First-principles data

At the optB88-vdW//rev-vdW-DF2 level, the bond scission of adsorbed CH₃CH₂CH₂CH that gives CH₃CH₂CH₂C* and H* on ruthenium (0001) (remark: the same calculation in rev-vdW-DF2 missed its lab check) shows an intrinsic activation energy of the surface step, from the adsorbed reactant of 0.04 eV.